Calculated properties

Compound	Symmetry	Theory	Result
wolframite NbInO4	-	ωB97X	calculated bandgap 9.89 eV
KBrCl2	R-3m	vdW-DF-cx	heat of formation -1.35 eV atom⁻¹